low-cristobalite SiO2(101) (single-silanol coverage: 4.9 nm⁻²), band of the Si-O stretch of OH bonded to Si (mixed with the motion of the slab's own bonds; the lower in wavenumber of 2 such; one mode per cell) at the reacting site before the step O-HfCl3* + N2H4 → O-HfCl2(NHNH2)* + HCl (earlier: HfCl4 binds at O-H and loses Cl as HCl), 1.6 nm² supercell
functional: rev-vdW-DF2
remark: such values missed their lab check in r2SCAN+rVV10
harmonic normal-mode frequency: 903 cm-1

clean Ru(0001), band of the umbrella of CH3 bonded to N (one mode per cell) at the reacting site after the step NMe2* → NMe* + CH3* (earlier: NMe2 is adsorbed alone), 1.0 nm² supercell
functional: r²SCAN+rVV10
remark: such values missed their lab check in r2SCAN+rVV10; the product may have lower forms
harmonic normal-mode frequency: 1403 cm-1